A Ga atom (bonded to 4 O; to 5 O without the defect; 2.41 Å from the defect) at an O vacancy (charge 0; the missing O was bonded to 3 In and 1 Ga; nearest metals In at 1.6 Å, In at 2.0 Å, Ga at 2.4 Å, In at 2.4 Å and In at 3.7 Å) in amorphous indium gallium oxide with an atomic In:Ga ratio of 1:1 was studied in r²SCAN (remark: not checked against measurements; a learned potential made the glass; with the core hole its sign may differ), where its Ga 1s BE shift (initial state only) vs. mean Ga BE of the defect-free film equals 0.25 eV and its ΔEB(Ga 1s, initial state) with respect to the same site in the defect-free cell equals 0.20 eV.
Within r2SCAN+rVV10 with HSE06 band edges, a vanadium-for-Ge substitution in ordered GeSe0.75S0.25 (P-1) (an ordered alloy, on the 2i site with 1 S + 2 Se neighbours at a mean 2.53 Å) (remark: a charge may not be stable; this method missed its lab check) is found to have a maximum stable charge state, q_max of 1 e and a lowest stable charge state of 0.00 e.
Within RPBE//r2SCAN+rVV10, the reaction Y* + 3 F* + 2 Hacac(g) → YF(acac)2(g) + 2 HF(g) at the added Y atom (originally bonded to 6 F) on YF3(010) with one added YF3 unit (1.66 nm² cell) (remark: r2SCAN+rVV10 missed its lab check on which materials etch) is found to have a ΔE_rxn per atom removed (overall reaction) of 1.17 eV.
A vacancy of Ge in α-quartz GeO2 (P3121) (net spin 1 μB at charge -3 and 0 μB at charge -4) was studied in HSE (remark: one charge is never the lowest (negative U); an unsure charge correction; one vibration describes it poorly; such values missed their lab check), where its effective mode energy in charge state -3, one-dimensional -3/-4 configuration coordinate equals 16 meV, its electron–phonon coupling strength (Huang–Rhys factor) in charge state -4, from the geometry of charge state -3 equals 47 and its effective mode energy in charge state -4, one-dimensional -3/-4 configuration coordinate equals 27 meV.
Within RPBE on r2SCAN geometries, an Y-for-Nb substitution in NbC (Fm-3m) (remark: not checked against measurements; the ideal crystal is unstable in this method) is found to have a dissolution energy of Y with elemental bulk Y and Nb as reference states of 0.82 eV.
The reaction Fe* + Hhfac(g) → Fe(hfac)* + H* (on O) at a top Fe atom (originally bonded to 5 O) on bare (01-12) face of alpha-phase Fe2O3 (1.35 nm² cell) was studied in ωB97M-V//r2SCAN+rVV10 (remark: not checked against measurements), where its ligand uptake energy (negative = exothermic) equals -2.75 eV.
Within HISS, interstitial H near the a-Al2O3/a-SiO2 interface (0.7 Å into the amorphous SiO2 from interface 1, bonded to 1 O at charge +1, bonded to 2 Al at charge -1) (remark: one site in one model; a metastable level in HSE06; its depth differs with its charge; the same calculation in HSE06 missed its lab check) is found to have a (0/-1) charge transition level above the a-Al2O3 VBM of 2.78 eV.
Within PBE0-D3(BJ)//ωB97X-D3(BJ), the gas-phase protolysis Al(C2H5)3 + PH3 → Al(C2H5)2(PH2) + C2H6 (remark: the same calculation in ωB97M-V missed its lab check on activation energies) is found to have an enthalpy of the singlet transition state relative to the separated reactants at 298 K of 49.7 kJ mol⁻¹.
Within HSE06-D3(BJ)//r2SCAN+rVV10, the etch step (*O)2Si(OH)2 + H2O(g) + H2O(g) → (*O)Si(OH)3 + *OH + H2O(g) (H2O breaking the Si-O back bond, with a second H2O as the proton's relay; once the site has reacted with 1 H2O) on α-cristobalite SiO2(101) with 4.9 NH2 per nm² (1.63 nm² cell) (remark: the surface is metastable, as it has a lower form) is found to have a calculated gap between the highest occupied and lowest unoccupied levels of the thin slab before reaction, including surface states of 6.26 eV, a highest occupied level of the slab relative to the vacuum level before reaction of -7.06 eV, an energy of the lowest unoccupied state of the initial slab, referenced to vacuum of -0.81 eV, a calculated gap between the highest occupied and lowest unoccupied levels of the thin slab at the TS, including surface states of 5.61 eV, a calculated gap between the highest occupied and lowest unoccupied levels of the thin slab, surface states included, after the step and loss of any gaseous product of 5.84 eV and an E_HOMO of the reacted slab (E_vac = 0, any gas product removed) of -6.78 eV.
Within HSE, a defect pair of a C-for-O substitution and a La-for-Hf substitution in monoclinic HfO2 (on the O site with 3 Hf neighbours at a mean 2.08 Å, net spin 2 μB at charge +1 and 1 μB at charge 0, in a metastable form at charge 0) (remark: it has rearranged away from the named sites; one charge is never the lowest (negative U); the host also self-traps holes; such values missed their lab check) is found to have a 0 K emission peak width (FWHM) for capture of a VBM hole by the 0 charge state of 0.53 eV.
AlN, layered hexagonal, buckling suppressed by constraint, cation-site dopants Mg (16.7%) and Ge (16.7%) (stress-free, one quasi-random Al32Mg8Ge8N48 cell) was studied in r²SCAN (remark: not checked against measurements), where its cell length a equals 3.334 angstrom and its lattice constant c equals 4.231 angstrom.
Within r2SCAN+rVV10, the ligand transfer F* + Zn(CH3)2 → CH3* + ZnF(CH3), which hands CH3 to a top Ga atom (originally bonded to 5 F) on GaF3(01-12) slab at its fivefold-coordinated site (2.01 nm² cell) is found to have a TS Bader partial charge on the reacting Ga atom of 2.18 e, a TS Bader partial charge on the reacting F atom of -0.74 e, a TS Bader partial charge on the reacting Zn atom of 0.97 e and a TS Bader partial charge on the reacting C atom of -0.40 e.
Within r²SCAN, the 14 non-hydroxyl O atoms (those within 4 Å of the defect) at interstitial H (charge -1; as a hydroxyl; nearest metals Ga at 2.5 Å, Ga at 2.8 Å, Ga at 2.8 Å, Ga at 2.8 Å and Zn at 3.2 Å) in amorphous Ga-Zn oxide (Ga:Zn = 5:1) (remark: not checked against measurements; a learned potential made the glass; metals trap two of the electrons; without the cell's charged background, about 0.2 eV higher per unit of positive charge) is found to have an initial-state ⟨EB(defect) − EB(no defect)⟩ for the O 1s level of the same atoms of -0.04 eV.
An In atom (bonded to 6 O; 3.73 Å from the defect) at interstitial H (charge -1; as H on metal; nearest metals Zn at 1.9 Å, In at 1.9 Å, Zn at 2.1 Å, Zn at 2.2 Å and In at 3.4 Å) in In-Ga-Zn oxide (amorphous, 2:1:3 metal atomic ratio) was studied in r²SCAN (remark: such values missed their lab check, which had only other elements; a learned potential made the glass; usually not the lowest form at this charge; includes a lasting rearrangement of the glass), where its ¹¹⁵In quadrupolar coupling constant C_Q equals 215 MHz and its asymmetry parameter η of the electric field gradient tensor equals 0.66.
Within HISS, interstitial hydrogen in amorphous indium gallium magnesium oxide (In:Ga:Mg = 1:1:1) (mean over sites) (remark: a learned potential made the glass; leaves out levels buried in the valence band, so may be too shallow) is found to have a filled H KS level vs. CBM, -1 charge state of -3.21 eV.
A defect pair of an In-for-Ga substitution and an interstitial H atom in hexagonal GaN (charge -1) was studied in r²SCAN (remark: such values missed their lab check, which had only other elements), where its initial-state Ga 2p core-level binding-energy shift relative to the perfect crystal, averaged over 2 atoms 2.3 Å from the defect center equals -0.69 eV, its initial-state Ga 2p core-level binding-energy shift relative to the perfect crystal, averaged over 2 atoms 2.8 Å from the defect center equals -0.36 eV, its initial-state Ga 2p core-level binding-energy shift relative to the perfect crystal, averaged over 2 atoms 3.4 Å from the defect center equals -0.45 eV and its Ga 2p XPS binding energy shift from the pristine host (initial-state approximation, one atom 3.5 Å away from the defect center) equals -0.32 eV.
Within r2SCAN with semicore states, an O atom (bonded to 2 In and 1 Ga at 1.85 to 2.32 Å) in amorphous indium gallium oxide with an atomic In:Ga ratio of 2:1 (defect-free, quenched sample 4) (remark: such values missed their lab check; a learned potential made the glass) is found to have a C_Q(¹⁷O) of 4.72 MHz.
Within RPBE//rev-vdW-DF2, the reaction CH3CH(CH2)CH3* → CH3C(CH2)CH3* + H* on Al/Ru-terminated RuAl(110) (remark: not checked against measurements) is found to have an energy change of the surface reaction, each species adsorbed on its own of -0.34 eV.
Within GGA-PBEsol, the band of the symmetric N-C stretch of CH3 bonded to N (4 modes per cell) at the reacting site after the step Ti(NMe2)4 → Ti(NMe2)3* + NMe2* on Ru(0001) (clean) (1.0 nm² cell) (remark: not checked against measurements; the product may have lower forms) is found to have an infrared intensity per cell for polarization perpendicular to the surface of 38 km/mol.
Within r2SCAN molecular dynamics, the recoil ejection of TiCl from the surface of initially bare TiN(100), then modified (added Cl: 5.6 per nm²) (kick along the outward normal to the group TiCl as a whole, which has 5 Ti-N bonds to the surface and whose Ti lies 2.25 Å below the highest atom, 0.71 nm² cell at 0 K, one trajectory after a recoil of 8.294 eV) is found to have a restoring force on TiCl at 157.31 fs of 0.19 eV/Å.
Within ωB97X-D3(BJ), the encounter complex for gas-phase conversion of NbH3F2 and AlH3 into NbH4F and AlH2F by ligand exchange (singlet) is found to have a distance between the Nb and F atoms whose bond is broken in the reaction of 1.86 angstrom, a Nb-F MBO (bond broken on reaction) of 0.96, a distance between the Al and H atoms whose bond is broken in the reaction of 1.70 angstrom, an Al-H MBO (bond broken on reaction) of 0.45, a Nb–H separation for the bond created by the reaction of 1.90 angstrom and a Nb-H Mayer bond order (bond formed by the reaction) of 0.49.
Within HSE, monoclinic (P21/c) ZrO2 with Al on 12.5% of the cation sites and compensating vacancies on 3.12% of the O sites, with the dopants clustered on neighbouring sites (stress-free, Zr28Al4O62 cell) (remark: not checked against measurements) is found to have a smallest of the three pseudocubic lattice parameters of 5.122 angstrom, a middle pseudocubic lattice parameter of 5.135 angstrom and a longest pseudocubic lattice constant of 5.294 angstrom.
An atomic Si adsorbate on the (111)-oriented surface of Cu (Fm-3m) (unreconstructed, with the B step (close-packed, with a triangular microfacet), on the vicinal (332) surface with terraces 11.7 Å wide, one Si per 7.6 Å of step, with Si at the step, bonded to 1 Cu of the step's foot, 2 Cu of the step's edge and 2 Cu of the terrace) was studied in r2SCAN+rVV10 on rescaled PBEsol geometries (remark: not checked against measurements), where its relative energy ΔE with respect to the most favorable terrace site equals -0.90 eV.
Within r2SCAN+rVV10, ZrO2:(Ga,V) in the polar Pca2₁ phase, on 3.12% and 3.12% of cation sites respectively (stress-free, one quasi-random Zr30GaVO64 cell) is found to have a volumetric mass density of 5.949 g/cm^3 and an effective polar vibrational mode frequency of 286 cm-1.
Within HSE, a defect pair of a Ca-for-Al substitution and a vacant N site in wurtzite AlN (P6_3mc) (net spin 1 μB at charge +1 and 0 μB at charge 0) (remark: such barriers missed their lab check, and real ones can be far lower) is found to have an electron capture barrier from Marcus theory (initial charge state +1) of 1.38 eV, a classical barrier for hole capture at charge state 0 (configuration-coordinate diagram) of 0.10 eV and a non-radiative hole-capture barrier by Marcus theory, starting from charge state 0 of 0.05 eV.
Within HSE, an interstitial Ir atom in β-Si3N4 (charge 0, spin 1/2, about C1 symmetry, nucleus: Si with 4 N at 1.72 to 1.77 Å, 2.69 Å from the atom with the most spin) is found to have a local spin population from Voronoi analysis of -0.004 electrons and an integrated p spin density inside the atomic PAW sphere of -0.002 electrons.
Within HSE, interstitial O near the a-HfO2/a-InGa3Zn2O8 interface (0.3 Å into the amorphous InGa3Zn2O8 from interface 1, bonded to 1 O + 2 Zn at charge +1, bonded to 2 Hf + 2 Zn at charge -2) (remark: one site in one model; not converged with the cell's size; this method missed its lab check) is found to have a (+1/0) charge transition level above the a-InGa3Zn2O8 VBM of 1.77 eV, an Ec − E(+1/0), amorphous InGa3Zn2O8 of 1.09 eV, a (+1/0) charge transition level above the a-HfO2 VBM of 1.22 eV and an Ec − E(+1/0), amorphous HfO2 of 4.34 eV.
Within harmonic transition-state theory on optB88-vdW//rev-vdW-DF2, the reaction AlHCl2* → AlCl2* + H* on Al-terminated Ni2Al3(10-11) (remark: the same calculation in rev-vdW-DF2 missed its lab check on barriers) is found to have a log10 of the forward rate coefficient in s⁻¹ at 200 °C of 7.8, a log10 of the forward rate coefficient in s⁻¹ at 300 °C of 8.8, a log10 of the forward rate coefficient in s⁻¹ at 400 °C of 9.4, a log10 of the backward rate constant in site⁻¹ s⁻¹ at 300 °C and unit coverages of 10.1 and a log10 γ at 300 °C, γ = reaction probability per gas-surface collision of 0.0.
Within HISS, an interfacial Si dangling bond with two Si and one Ge neighbours at HfO2/SiO2 on Si0.75Ge0.25(001) coherently strained to Si (0.4 Å into the Si0.75Ge0.25 from interface 1, the upper (001) face of Si0.75Ge0.25 against SiO2, total charge 0, reaction: Si-H + H′2 → Si-H′ + HH′) (remark: one path at one site in one model; more than one step, with one saddle converged; the same calculation in HSE06 missed its lab check) is found to have an ETS − [E(neutral passivated site) + E(H2, gas)] of 2.86 eV.
SiHI2 adsorbed on Si-terminated Mo3Si(110) precovered with 5.9 I per nm² (1.35 nm² cell) was studied in r2SCAN+rVV10//rev-vdW-DF2 (remark: the same calculation in rev-vdW-DF2 missed its lab check on clean surfaces; the layer rearranges into a higher form than its reference, and a lower one may exist), where its formation energy referenced to gas-phase HI, SiH4 and H2 equals -1.05 eV.
Within GGA-PBEsol, randomly distributed substitutional Zr on Rh sites in Rh (Fm-3m) (12.0 per 100 lattice sites) is found to have an atomic RMSD from ideal lattice sites of 0.09 angstrom and a greatest principal strain in any simulation cell with respect to the perfect crystal of equal volume, uncertain by ≤2 points of 0.2 %.
N on Ge's site next to Si on Ge's site in diamond-cubic Ge (Fd-3m) (in its lowest form at each charge) was studied in HSE, where its minimum principal component of the elastic dipole tensor, charge state -1, Fermi level at the valence band maximum (positive for expansion) equals -18.2 eV, its intermediate principal value of the elastic dipole tensor (positive = expansive) for charge state -1, Fermi level at the VBM equals -17.6 eV and its most positive principal value of the elastic dipole tensor for charge state -1, Fermi level pinned at the VBM (positive for an expansive defect) equals 2.4 eV.